r2SCAN predicts that CaZnAl (No. 44) has an elastic shear modulus of 39.8 GPa, a Young's modulus E of 95.3 GPa, a Poisson's ratio of 0.20, a D<sub>calc</sub> of 3.40 g/cm^3, a bulk modulus B of 52.4 GPa and an A^U of 0.23.